With r2SCAN+rVV10, we obtain for a surface Co atom (bonded to 9 Co, and to In of the adsorbate; level with the adsorbate-free surface's top heavy atom; one of 2 alike) beside reacted InCl3 (split into In (on Co) and 3 × Cl (on Co)) on adsorbate-free Co(0001) (surface coverage 1.19 nm⁻²) (remark: other products may be lower) a shortest bond length Co-Co of 2.38 Å, a longest bond length Co-Co of 2.46 Å and a bond length Co-In (to the adsorbate) of 2.62 Å.